Task: estimate the r2SCAN on r2SCAN+rVV10 geometries result for La in place of Hf paired with a vacancy of O at the 180° domain wall on (110) in polar orthorhombic (Pca21) Hf0.5Zr0.5O2 (with the tetragonal pattern reversed and the polar layers in register, cations ordered in planes that alternate along c, charge +1, defect at (0, 0, 0) and (0.25, -0.25, -0.25) of the non-polar parent's cell, 3-fold O site, one defect per 74 Å² of wall) (remark: not checked against measurements; the defect changes its form as the wall passes; uncorrected for its images' field, which can attract the wall).
Answer: defect energy offset between the two domains, magnitude 0.254 eV

Task: estimate the LDA on r2SCAN+rVV10 geometries result for Y substituting for Hf at the 180° domain wall on (010) in ferroelectric orthorhombic (Pca2_1) Hf₀.₅Zr₀.₅O₂ (tetragonal pattern retained, polar layers in registry, alternating cation planes along c, -2% biaxial strain perpendicular to the polar axis, charge state -1, defect at fractional (0, 0, 0) of the non-polar parent, 53 Å² of wall area per defect) (remark: not checked against measurements; uncorrected for its images' field, which can attract the wall).
Answer: defect energy offset between the two domains, magnitude 0.007 eV